r2SCAN predicts that BeAlF5 (C2/c, No. 15) has a mean Bader basin volume V_Bader of Be of 1.3 Å3, a mean Bader basin volume V_Bader of Al of 3.0 Å3 and a mean Bader basin volume V_Bader of F of 14.1 Å3.